Calculated properties

At the rMGGAC level, cubic Ba2GaNbO6 (Fm-3m) shows a calculated band-gap energy of 3.91 eV.